Computed values

Cu₄YLa (Immm, No. 71) | r2SCAN meta-GGA | real part of the dielectric function at 633 nm -13 | ε″(633 nm) 7.9
AlMn₄Ta₃ (P4/mmm, No. 123) | r2SCAN meta-GGA | real part of the dielectric function at 633 nm 7.6 | ε″(633 nm) 29
AlNiZr (Pnma, No. 62) | r2SCAN meta-GGA | real part of the dielectric function at 633 nm -2.0 | ε″(633 nm) 16
Pd₃Ba₄ (I-43d, No. 220) | r2SCAN meta-GGA | real part of the dielectric function at 633 nm 1.4 | ε″(633 nm) 12